{"formula": "ordered LaSe0.8S0.2", "sg": "#139", "xc": "r2SCAN+D4+SOC", "remark": "doubtful: it includes the strain energy of another functional's geometry", "ΔHf [eV/atom]": -2.32}